DFT results

Al (Fm-3m), Ni migration by the vacancy mechanism, on Al's site, paired with a vacancy of Al by r2SCAN => magnetic moment of Ni (at the transition state) 0 μB, relaxation volume (at the transition state) -6.5 Å³, shortest Ni-Al distance (at the transition state) 2.33 Å